Computed values

According to PBEsol, triclinic NiTeO₄ (#2) (remark: doubtful: it relaxed to a cell whose proportions differ from the given one's by over 8%) has a maximum local spin moment of 1.441 Bohr magnetons.